DFT results

1. Ir(111)/Si-terminated 3C-SiC(111) coincidence interface containing Zr, A = 0.77 nm² per solute, coincidence lattice of 4:3 surface meshes, azimuthal rotation 30°, SiC strained by 1.9% and 1.9%: r2SCAN (remark: not checked against measurements; an idealized interface, with no sites tried inside the SiC; the conductor would break within itself first; includes a transfer of charge that parted faces wouldn't have) free-surface segregation energy from a substitutional site in bulk Ir (negative if bound) (solute on the SiC fracture surface) 2.16 eV
2. Ag at the Σ5 (001) twist boundary in face-centred cubic Ir, one segregated atom for every 0.74 nm² of boundary: r2SCAN (remark: not checked against measurements) free-surface segregation energy from a substitutional site in bulk Ir (negative if bound) (solute left where the cleavage finds it) -1.78 eV